Calculated properties

crystal  symmetry  case  functional  remark  result
ZrNb₂Mo₂  Cmcm  (0 0 1) surface plane, film 7.0 angstroms in thickness  HSE03  -  electronic DOS in a window of about ±0.2 eV centered on the Fermi energy 0.971 states/eV per atom
Ru2Cl5I  Amm2  neutral Cl vacancy (site 2 of 3), 32-atom cell, from the pure elements  PET-MAD-S 1.6 (machine-learned potential)  doubtful: it includes the strain energy of another functional's geometry  defect formation enthalpy ΔHf 2.92 eV
Ga₂Al₄As₃Sb₃  Pm  neutral As vacancy (V_As) (site 2 of 3), cell size N_atoms = 24  r²SCAN+D3(BJ)-ATM  doubtful  total magnetic moment per cell 0.333 Bohr magnetons; largest atomic spin magnetic moment 0.044 Bohr magnetons
Zr₃Ni₄BiAsSb₂  I222  -  PBEsol  doubtful  directionally averaged hole effective mass (harmonic mean) 0.569 m0
Hf₃N  P6₃22  -  r2SCAN  -  elastic stiffness c33 317.6 GPa; elastic stiffness c44 87.46 GPa; Poisson's ratio from the Hill-averaged bulk and shear moduli 0.278; polycrystalline longitudinal sound velocity 4.639 km s⁻¹; polycrystalline shear wave velocity 2.574 km s⁻¹; Debye temperature (elastic) 330.4 K
Fe₂Al₃Si  Fd-3m  Ga-for-Al substitution (Ga_Al), 1 out of 12  r2SCAN  -  lattice parameter a 10.67 Å; doped-site bond distance d_avg, averaged over the 14 nearest neighbours 2.769 Å; volume change per atom 0.028 %
HfTa4C5  I4/m  (001) surface, 4.5 Å film  r2SCAN  -  calculated bandgap 0.00 eV
Co2PdCu3Sn2  Fmmm  -  PET-OMat-S (machine-learned potential)  -  polycrystalline shear wave velocity 1.910 km s⁻¹; Debye temperature (elastic) 264.4 K
MgZn₅SSe₅  Cm  -  HISS  -  calculated width of the largest electronic gap close to EF 3.124 eV; calculated energy gap between occupied and unoccupied states 3.124 eV
Fe₂CoPt  I-4m2  neutral Fe vacancy (V_Fe) (site 2 of 2), 36-atom supercell, referenced to the pure elements  PET-OMat-S (machine-learned potential)  -  defect formation enthalpy ΔHf 1.46 eV
Ca2Ir3PtSi4  C222  Ga substituting for Si (site 2 of 3), 1 in 12  r²SCAN+SOC  doubtful: it includes the strain energy of another functional's geometry  substitution energy 0.45 eV
BaAg₂SiSe₂Te₂  C2  (1 0 0) surface plane, film 7.3 angstroms in thickness  r2SCAN  -  conduction band minimum below the vacuum level 3.45 eV
Cs₂In₂As₂O  C2/m  (0 1 0) surface plane, film 6.5 angstroms in thickness  HSEsol  -  calculated bandgap 1.44 eV
Mg₇Pd₂Ag  P3m1  (11-20) surface plane, film 6.9 angstroms in thickness  HSE06  -  calculated bandgap 0.00 eV
antifluorite dimagnesium carbide  -  Pb-for-Mg substitution (Pb_Mg), 1 out of 32  r2SCAN  -  calculated width of the largest electronic gap close to EF 0.673 eV; calculated energy gap between occupied and unoccupied states 0.000 eV
Hf2TaC2N  P3m1  -  r²SCAN+SOC  doubtful: it includes the strain energy of another functional's geometry  formation energy per atom -1.23 eV atom⁻¹
chromium aluminum carbide (Cr₂AlC)  R-3m  -  TM  -  electronic DOS in a window of about ±0.4 eV centered on the Fermi energy 0.770 states/eV per atom; spin polarization near the Fermi level -21.54 %; largest atomic spin magnetic moment 0.757 Bohr magnetons
Mg₈Bi  I4/mmm  (1 0 1) surface plane, film 12.1 angstroms in thickness  HSEsol+SOC  doubtful: it includes the strain energy of another functional's geometry  surface energy γ 0.72 J/m^2
BaAg₂BSe₄  I-42m  (1 0 0) surface plane, film 10.2 angstroms in thickness  r2SCAN  -  surface energy γ 0.42 J/m^2
purple plague (AuAl₂)  -  -  AM05  -  electronic DOS in a window of about ±0.4 eV centered on the Fermi energy 0.298 states/eV per atom
TiRh2Sn  Immm  -  PBEsol  -  Debye temperature (elastic) 375.6 K
Pb6SnSSe6  Cm  -  r2SCAN  -  lattice parameter a 7.502 Å; b lattice parameter 4.332 Å; c-axis length 24.89 Å
La₄Y₂Sn₃N₂  Imm2  -  HSE06  doubtful: it includes the strain energy of another functional's geometry  mixing enthalpy with respect to I4/mmm La₆Sn₃N₂ and I4/mmm Y₆Sn₃N₂ 36.06 meV atom⁻¹
Au₄Bi₄O₄SeS₃  Imm2  -  SevenNet-l3i5 (machine-learned potential)  -  max. Γ phonon freq. (computed cell) 448.4 1/cm; mixing enthalpy with respect to Cmme AuBiOS and Cmme AuBiOSe 1.957 meV atom⁻¹